{"formula": "MgPb2Se3", "sg": "P-3m1", "case": "+1.2% biaxial strain in the (0001) plane", "xc": "r²SCAN", "V/N [Å^3/atom]": 26.8}
{"formula": "monoclinic ordered GaSe0.25S0.75", "sg": "Cm, No. 8", "xc": "SCAN+rVV10", "V/N [Å^3/atom]": 22.3}
{"formula": "orthorhombic BaPdPt2O6", "sg": "Cmmm, No. 65", "xc": "GGA-PBEsol", "V/N [Å^3/atom]": 12.7}
{"formula": "tetragonal RbMg4P2As", "sg": "P4/mmm, No. 123", "case": "+3.6% uniaxial deformation along [100]", "xc": "GGA-PBEsol", "V/N [Å^3/atom]": 25.2}
{"formula": "orthorhombic Ba6SrCa2Zn3", "sg": "Cmm2, No. 35", "xc": "r²SCAN", "V/N [Å^3/atom]": 44.3}
{"formula": "orthorhombic Cu2SnTe3", "sg": "Imm2, No. 44", "case": "P = 4.5 GPa", "xc": "PET-OMat-S (machine-learned potential)", "V/N [Å^3/atom]": 27.1}
{"formula": "rhombohedral VMoF6", "sg": "R-3, No. 148", "xc": "r²SCAN", "V/N [Å^3/atom]": 13.1}
{"formula": "MgScTiCSn", "sg": "Pmmm", "case": "+2.25% uniaxial strain along [010]", "xc": "MACE-MPA-0 (machine-learned potential)", "V/N [Å^3/atom]": 17.1}